{"compound": "Cr2Ga0.75Al0.25C", "space_group": "P63/mmc", "system": "random alloy", "method": "r²SCAN", "site-averaged size of the atomic-sphere spin moment on chromium [μ_B]": 1.81, "site-averaged size of the atomic-sphere spin moment on aluminum [μ_B]": 0.09, "site-averaged size of the atomic-sphere spin moment on gallium [μ_B]": 0.09}
{"compound": "(101) NdOs2Si2 surface", "space_group": "No. 139", "system": "terminated by a half layer of Nd over Os", "method": "r²SCAN", "surface energy [J/m^2]": 2.51}
{"compound": "MgPdPt2O6", "space_group": "No. 65", "system": "platinum vacancy defect (Vac_Pt)", "method": "HSE06", "remark": "further charges may be stable", "(-2/-3) level relative to the valence band maximum [eV]": 1.30, "(-2/-3) level's depth below the conduction band minimum [eV]": 0.87, "(-3/-4) level relative to the valence band maximum [eV]": 1.42, "(-3/-4) level's depth below the conduction band minimum [eV]": 0.74}
{"compound": "(20-1) Cu2Al2TeSe3 surface", "space_group": "No. 5", "system": "terminated by Se over Al, from the bulk band edges", "method": "HSE06", "electron affinity χ [eV]": 3.80}
{"compound": "Li5AlO4", "space_group": "Pbca", "system": "O vacancy, site 8c at 0.23 0.24 0.75", "method": "HSE06", "remark": "further charges may be stable", "(+2/+1) level relative to the valence band maximum [eV]": 2.61, "(+2/+1) level's depth below the conduction band minimum [eV]": 4.01, "(+1/0) level relative to the valence band maximum [eV]": 3.61, "(+1/0) level's depth below the conduction band minimum [eV]": 3.02}
{"compound": "YSeBr", "space_group": "No. 59", "method": "r2SCAN+rVV10", "minimum Y–Br interatomic distance [Å]": 2.81, "minimum Y–Se interatomic distance [Å]": 2.83}
{"compound": "Li3DySb2", "space_group": "P-3m1", "system": "Li vacancy, site 1a at 0 0 0, in the growth that favours it most", "method": "r2SCAN with HSE06 band edges", "remark": "Its formation energy is below zero at every Fermi level, so either the crystal takes up this defect in bulk, or a competing phase that would limit it isn't listed", "defect formation energy E^f for a mid-gap Fermi level [eV]": -0.23}
{"compound": "(10-11) α-quartz-type GaAsO4 surface", "space_group": "No. 152", "system": "terminated by a half layer of Ga over GaO, from the bulk band edges", "method": "HSE06", "electron affinity χ [eV]": 4.76}
{"compound": "(101) Sr4Ca5 surface", "space_group": "No. 139", "system": "terminated by SrCa2 over Sr2Ca", "method": "r²SCAN", "change in distance of the outermost Sr atoms from the slab midplane on relaxation [Å]": 0.03, "change in distance of the outermost Ca atoms from the slab midplane on relaxation [Å]": -0.23}
{"compound": "AgZnAlF6", "space_group": "No. 163", "system": "strontium-on-silver substitution (Sr_Ag)", "method": "HSE06", "remark": "further charges may be stable", "(+1/0) level relative to the valence band maximum [eV]": 4.44, "(+1/0) level's depth below the conduction band minimum [eV]": 0.21}
{"compound": "CH10AlFN2O6P2", "space_group": "Cmcm", "system": "O on F's site, in equilibrium with the phases into which the crystal would decompose", "method": "r2SCAN+rVV10 with HSE06 band edges", "remark": "further charges may be stable", "defect formation energy E^f for a mid-gap Fermi level [eV]": 2.36}
{"compound": "YAl", "space_group": "Cmcm", "system": "Al migration by the interstitial mechanism, path: the easiest that leads in all three directions", "method": "r2SCAN on a learned potential's paths", "3D migration barrier [eV]": 1.59}
{"compound": "BaLa2MnS5", "space_group": "No. 140", "system": "neutral sulfur vacancy defect (Vac_S), 4c position, (x, y, z) = (0, 0, 0), sulfur-rich environment", "method": "r²SCAN", "ΔEf [eV]": 3.59}
{"compound": "BaGa2O3S", "space_group": "Imm2", "system": "(010) surface, ending in 2 O over 2 Ga, from the bulk band edges", "method": "r²SCAN", "electron affinity χ [eV]": 3.54}
{"compound": "(001) Ca2TiO4 surface", "space_group": "No. 70", "system": "terminated by 2 O over Ca2Ti", "method": "r²SCAN", "occupied surface-state level above the bulk VBM [eV]": 0.59, "mean tensile surface stress (τ11 + τ22)/2 [N/m]": 0.7}
{"compound": "YNi4Al8", "space_group": "I4/mmm", "system": "(110) surface, ending in half a plane of Al over 2 Al and 2 Ni and, on the other side, ending in half a plane of Al over YNi2", "method": "r²SCAN", "mean surface energy γ [J/m^2]": 1.98, "mean direction-averaged surface stress (tensile positive) [N/m]": 2.2}